DFT results

## free-standing brookite TiO₂(100) slab with 6 cation layers, Miller indices referred to a 9.2 × 5.4 × 5.1 Å cell, 1 HF adsorbed per 28 Å² surface cell on each side
r2SCAN+rVV10 results
remark: not checked against measurements
mean bond length of OH bound to 2 cations (at the surface): 1.99 Å
mean Bader charge of OH bound to 2 cations (at the surface): -0.57 e

## gas-phase reaction W(PF3)3 → W(PF3)2 + PF3
r2SCAN-D4//PBE0-D3(BJ) results
remark: this method missed its lab check
bond dissociation enthalpy at 298 K: 286.4 kJ/mol

## gaseous Rh(OMe)2, name: dimethoxorhodium
binary-encounter-Bethe (BEB) theory on Hartree-Fock orbitals with an ωB97M-V threshold results
remark: not checked against measurements; Hartree-Fock's electronic state may differ from DFT's
peak total electron-impact ionization cross section: 13.0 Å²
electron energy at the peak of the ionization cross section: 88 eV

## the gas-phase reaction SiCl3N(CH3)2 → CH3NCH2 + SiHCl3
PBE0-D3(BJ) results
magnitude of the transition state's imaginary frequency: 833 cm-1
C-H distance in the transition state (breaking bond): 1.828 Å
Si-N distance in the transition state (breaking bond): 1.814 Å
Si-H distance in the transition state (forming bond): 1.633 Å

## decomposition of adsorbed CHCHCHCH to adsorbed CHCHCH and adsorbed CH on N/Ti-terminated TiN(100)
RPBE//rev-vdW-DF2 results
activation barrier from the adsorbed reactant: 2.40 eV

## beta-Ga₂O₃ in C2/m, Fᵢ
r2SCAN with HSE06 band edges results
remark: a lower state may be missing
lowest stable charge: -1 e

## gas-phase dissociation SiMeBr → SiBr + CH3
B2GP-PLYP-D3(BJ)//ωB97X-D3(BJ) results
remark: not checked against measurements
bond dissociation energy at 0 K: 3.00 eV

## anatase TiO2 with 1 Gd for Ti and 1 interstitial H in 8 formula units, lowest arrangement found, stress-free, space group P1, the ideal anatase cell's axes a ≤ b
PBEsol on r2SCAN+rVV10 geometries results
remark: not checked against measurements
mean Born effective charge of Ti along a: 5.94 e
mean Born effective charge of Ti along b: 6.23 e
mean Born effective charge of Ti along c: 5.42 e
mean Born effective charge of Gd along a: 3.72 e
mean Born effective charge of Gd along b: 4.22 e
mean Born effective charge of Gd along c: 4.30 e

## tetragonal YB₂C₂ in P4/mbm, geometry optimized at the r²SCAN level
r2SCAN + Boltzmann transport with a constant mean free path results
remark: this method missed its lab check
apparent carrier density from the size of the mean Hall coefficient at 295 K: 2.38 ×10²² cm⁻³
Hall mobility at 295 K per nm of mean free path: 1.77 cm²/(V s)

## rhombohedral BaTiO₃ in R3m, Ge_Ti
r²SCAN results
remark: this charge state isn't settled
Bader charge of the Ge atom (defect charge -2): 1.42 e

## clean Cu(111) surface, inhibitor layer of benzaldehyde (bound by benzaldehyde → C7H5O* + ½ H2), 1.48 nm² surface unit cell
r2SCAN+rVV10 results
remark: this method missed its lab check on layers' densities and losses; the full layer is unfavourable at 200 °C and 100 Pa; this layer may not form
saturation coverage (until sites run out or further molecules gain over 0.5 eV less than the first): 4.7 molecules per nm²

## o-Hf₀.₅Zr₀.₅O₂(100)/a-SiO₂ heterostructure, O atom (bonded to 2 Hf at 2.13 to 2.22 Å and 2 Zr at 2.20 to 2.26 Å; 4.9 Å from the defect's centre; 2.4 Å into the orthorhombic Hf0.5Zr0.5O2 from the interface) at an O vacancy (charge 0; 2.1 Å into the amorphous SiO2 from the interface) in a stack
r2SCAN ΔSCF on HSE06 geometries results
remark: atoms' shifts narrowly missed their lab check; one small model of the interface; the alloy is an ordered stand-in
core-level O 1s binding-energy shift (relative to the same atom without the defect): -0.02 eV

## clean cubic TaN(100) in a distorted geometry, surface Ta atom (bonded to 5 N, and to Cl of the adsorbate; 0.5 Å below the adsorbate-free surface's top heavy atom) beside reacted HCl (split into Cl (on Ta) and H (on Ta)), 0.65 nm⁻² coverage
r2SCAN ΔSCF on r2SCAN+rVV10 geometries results
remark: its lab check passed, but had no case like this; the thin slab distorts; the surface is metastable, as it has a lower form; the slab is probably too thin, so it may be 0.4 eV off; its calibration, in a metal, may not carry over; other products may be lower
core-level Ta 4f7/2 binding energy (from the Fermi level, calibrated to one measured line): 24.13 eV

## W(NtBu)2(NMe2)2 adsorbed on a free monolayer of MoS2, adsorbed as the whole molecule, 0.72 per square nanometre
RPBE-D3//r2SCAN+rVV10 results
remark: not checked against measurements
adsorption energy (negative if bound): -0.96 eV

## InGaZnO₄ with an amorphous structure, In atom (bonded to 5 O; to 6 O without the defect; 2.83 Å from the defect) at interstitial H (charge +1; as a hydroxyl; nearest metals Ga at 2.3 Å, Zn at 2.4 Å, Zn at 2.6 Å, In at 2.8 Å and In at 2.8 Å)
r²SCAN results
remark: not checked against measurements; a learned potential made the glass; includes a lasting rearrangement of the glass; without the cell's charged background, about 0.2 eV higher per unit of positive charge; with the core hole its sign may differ
initial-state In 1s binding-energy shift (relative to its element's mean in the defect-free film): 0.07 eV
initial-state In 1s binding-energy shift (relative to the same atom without the defect): 0.29 eV

## HfO₂ (polar orthorhombic Pca2₁) doped with Sc on 12.5% of the cation sublattice and charge-balanced by vacancies on 3.12% of O sites, 0 GPa, Hf₂₈Sc₄O₆₂ quasirandom supercell, single configuration
r2SCAN+rVV10 results
remark: not checked against measurements
mean optical permittivity: 4.67

## amorphous In-Ga-Zn oxide (In:Ga:Zn = 3:2:1), O atom (bonded to 3 In; 3.61 Å from the defect) at interstitial H (charge -1; as H on metal; nearest metals Zn at 1.8 Å, In at 1.9 Å, Ga at 2.9 Å, Zn at 3.1 Å and In at 3.1 Å)
LAK on r2SCAN geometries results
remark: such values missed their lab check; a learned potential made the glass; usually not the lowest form at this charge
quadrupole coupling C_Q of ¹⁷O: 5.15 MHz

## the aqueous reaction HF + Si(OH)3(N(SiH3)2) → SiF(OH)3 + SiH3(NHSiH3), undissociated molecules at 1 mol/L in pure water, no explicit solvent
DLPNO-CCSD(T)/CBS//B3LYP-D4 plus ωB97M-V/SMD solvation results
remark: checked against only a few measurements; the continuum hydrates HF too weakly
Gibbs energy of reaction at 25 °C: -74.5 kJ/mol

## shorted thin-film capacitor of wurtzite-structured AlN(0001) with Co-terminated CoAl(001) as top and bottom electrodes, 8 cation planes thick, CsCl-type CoAl strained to fit the film, abrupt single-domain model, at the interface that the polarization points away from
r2SCAN+rVV10 results
remark: not checked against measurements
areal density of contacts from the film's N to the electrode's Co: 15.4 per nm²
shortest length of contacts from the film's N to the electrode's Co: 1.88 Å
mean length of contacts from the film's N to the electrode's Co: 1.97 Å
areal density of contacts from the film's Al to the electrode's Co: 20.6 per nm²
shortest length of contacts from the film's Al to the electrode's Co: 2.43 Å
mean length of contacts from the film's Al to the electrode's Co: 2.78 Å

## H/Si(100)-(2×1) at one H per dimer atom, reaction Si-H* + HfCpCl3 → Si-Cl* + HfH(C5H5)Cl2 (HfCpCl3 = trichloro(cyclopentadienyl)hafnium), cell footprint 1.18 nm², gas pressure set to 10 Pa
transition-state theory on ωB97M-V//r2SCAN+rVV10 results
remark: r2SCAN+rVV10 missed its lab check on sticking probabilities
log10 of the net rate per site in s⁻¹, ignoring competing reactions (150 °C): -10.0
log10 of the net rate per site in s⁻¹, ignoring competing reactions (250 °C): -8.4
log10 of the net rate per site in s⁻¹, ignoring competing reactions (350 °C): -7.4
log10 of the net rate per site in s⁻¹, ignoring competing reactions (450 °C): -6.5

## 4H-SiC in P63mc, interstitial Fe, 4H polytype, charge 0, spin 1, about C3v symmetry, nucleus: Si with 4 C at 1.85 to 2.05 Å and 1 Fe at 2.21 Å, 2.21 Å from the atom with the most spin, mean of 3 alike
HSE06 results
remark: the isotropic part lacks core polarization
principal ²⁹Si hyperfine value (smallest in size): 10.2 MHz
principal ²⁹Si hyperfine value (middle in size): 15.0 MHz
principal ²⁹Si hyperfine value (largest in size): 16.9 MHz

## thermal ALD of Ru on Ru(0001) from Ru(cymene)(tmm), then HI, then H2, doses: 10 Pa for 2 s then 100 Pa for 10 s then 100 Pa for 10 s, with 5 s purges, cymene: p-cymene, tmm: trimethylenemethane
a mean-field microkinetic model on optB88-vdW//rev-vdW-DF2 (worse than guessing on published processes) results
remark: this model missed its lab check; the model has no sink for the precursor's carbon, so any that stays limits growth; no growth of Ru, with solid C favoured; that may be false, as this functional puts deposition too far uphill; not yet steady
net Ru growth per cycle (100 °C): 0.049 atoms/nm²
net Ru growth per cycle (200 °C): 0.0086 atoms/nm²

## gaseous VBr3, name: vanadium tribromide
B2GP-PLYP-D3(BJ)//ωB97X-D3(BJ) results
remark: not checked against measurements
anion vertical detachment energy: 3.56 eV

## amorphous In-Ga-Zn oxide (In:Ga:Zn = 5:1:6), In atom (bonded to 6 O; 3.51 Å from the defect) at interstitial H (charge -1; as a hydroxyl; nearest metals Zn at 2.4 Å, Zn at 2.5 Å, In at 2.6 Å, In at 2.6 Å and In at 3.1 Å)
r²SCAN results
remark: such values missed their lab check, which had only other elements; a learned potential made the glass; it may ionize in a larger cell; metals trap two of the electrons, and in HSE06 such forms are almost never as stable as charge +1; includes a lasting rearrangement of the glass
quadrupole coupling C_Q of ¹¹⁵In: 163 MHz
field-gradient asymmetry η: 0.52

## β-Si₃N₄, migration of the Mg interstitial, path: the lowest for long-range travel along one line, charge +2
r²SCAN results
remark: not checked against measurements
migration barrier at a hydrostatic volume change of -1.5%: 0.103 eV
migration barrier at a hydrostatic volume change of +1.5%: 0.100 eV
migration barrier at -2% biaxial strain in the (001) plane: 0.125 eV
migration barrier at +2% biaxial strain in the (001) plane: 0.080 eV
migration barrier at -1% strain under uniaxial stress along [100]: 0.102 eV
migration barrier at +1% strain under uniaxial stress along [100]: 0.096 eV

## amorphous In-Ga mixed oxide with a molar In-to-Ga ratio of 2:1, O atom (bonded to 3 In and 1 Ga; 2.60 Å from the defect) at an O vacancy holding two H (charge +2; as one H on metal and a hydroxyl; the missing O was bonded to 3 In and 1 Ga; nearest metals In at 2.1 Å, Ga at 2.1 Å, In at 2.4 Å, In at 2.6 Å and In at 3.3 Å)
HSE06 on r2SCAN geometries results
remark: such values missed their lab check; a learned potential made the glass
quadrupole coupling C_Q of ¹⁷O: -3.25 MHz

## LaF₃ (0001), reaction La* + 3 F* + 3 CH3COOH(g) → La vacancy + La(CH3COO)3(g) + 3 HF(g) at a top La atom (originally bonded to 9 F), surface unit cell of 1.33 nm²
rev-vdW-DF2//r2SCAN+rVV10 results
remark: r2SCAN+rVV10 missed its lab check on which materials etch
overall reaction energy per atom removed: 5.19 eV

## V3PN in Cmcm, averaged over orientations, single crystal with fully diffuse surfaces
r2SCAN + a Boltzmann size-effect model results
remark: not checked against measurements; its bulk resistivity comes from a calculation that missed its lab check; the mean free path is too short for Boltzmann transport to be reliable
square-wire resistivity at 295 K (5 nm wide): 91.9 μΩ cm
square-wire resistivity at 295 K (10 nm wide): 79.2 μΩ cm
square-wire resistivity at 295 K (20 nm wide): 73.3 μΩ cm
square-wire resistivity at 295 K (50 nm wide): 69.9 μΩ cm

## the reaction CH3CHCHC(CH3)O* → CH3CCHC(CH3)O* + H* on Mo(110)
r2SCAN+rVV10//rev-vdW-DF2 results
remark: not checked against measurements
reaction energy (each species adsorbed separately): -0.81 eV

## clean W(110) surface, tetrakis(dimethylamido)zirconium adsorbed on a full inhibitor layer of aniline (bound by aniline → C6H6N* + ½ H2; 2.0 per nm²), cell footprint 1.48 nm², gas pressure set to 10 Pa
transition-state theory on rev-vdW-DF2//r2SCAN+rVV10 results
remark: not checked against measurements; its electronic state is in doubt; with estimated vibrations
log10 of the equilibrium fractional coverage by the intact molecule, ignoring reactions (250 °C): -7.7

## the reaction Rh(acac)(cod)* + O* → Rh(cyclo[CH2CH2CHCHCH2CHCHCH])(acac)* + OH* on Rh(111), acac: acetylacetonate, cod: 1,5-cyclooctadiene
harmonic transition-state theory on rev-vdW-DF2 results
remark: this method missed its lab check on barriers
log10 of the forward rate constant in s⁻¹ (200 °C, per site at unit coverages): -2.5
log10 of the forward rate constant in s⁻¹ (300 °C, per site at unit coverages): 0.3
log10 of the forward rate constant in s⁻¹ (400 °C, per site at unit coverages): 2.2
log10 of the backward rate constant in s⁻¹ (300 °C, per site at unit coverages): -0.7

## HfO₂:(Sc,F) in the polar Pca2₁ phase, 3.12% cation-site Sc and 1.56% anion-site F, zero stress, single Hf₃₁ScO₆₃F SQS, homogeneous polarization switching via Pbcm, O ions crossing the cation planes
LDA results
remark: not checked against measurements
switching barrier: 162.2 meV per formula unit
energy of the reversed state relative to the start, with the dopants left in place: 0.0 meV per formula unit
spontaneous polarization (half the charge switched along c): 66.6 μC/cm²